We ran HSE06 on monoclinic CsBiN in C2/m (-1% biaxial strain in the (010) plane) (remark: doubtful: it relaxed to a cell whose proportions differ from the given one's by over 8%) and found that its DOS near E_F (about ±0.2 eV) is 0.460 states/eV per atom, its strain energy is 0.307 meV/atom and its average in-plane normal stress (+ tensile, − compressive) is -0.117 GPa.
When tetragonal Ir4NbV3 in I4/mmm is calculated with optPBE-vdW, the DOS near E_F (about ±0.2 eV) is 1.102 states/eV per atom.
We ran TASK on orthorhombic WCo in Pmma and found that its DOS near E_F (about ±0.2 eV) is 0.799 states/eV per atom and its average Fermi velocity is 4.112 10⁵ m/s.
We ran SCAN on tetragonal In2PdNi in P4/mmm and found that its DOS near E_F (about ±0.2 eV) is 0.401 states/eV per atom and its average Fermi velocity is 8.293 10⁵ m/s.
When orthorhombic VHf2WC4 in Pmmm is calculated with rSCAN, the DOS near E_F (about ±0.2 eV) is 0.413 states/eV per atom.
We ran PBEsol on Ti2VNi in P4/mmm and found that its DOS near E_F (about ±0.2 eV) is 1.108 states/eV per atom, its average Fermi velocity is 3.017 10⁵ m/s, its Hill-averaged shear modulus G_H is 46.42 GPa, its Hill-averaged Young's modulus is 127.2 GPa, its second-order elastic constant C11 is 199.1 GPa and its second-order elastic constant C12 is 167.8 GPa.
We ran r2SCAN on tetragonal NbMoAg2Al4 in P-4m2 and found that its DOS near E_F (about ±0.2 eV) is 0.562 states/eV per atom.
When A15 trichromium silicide (-2% biaxial strain in the (111) plane) is calculated with r2SCAN, the DOS near E_F (about ±0.2 eV) is 0.630 states/eV per atom and the average in-plane normal stress (+ tensile, − compressive) is -11.43 GPa.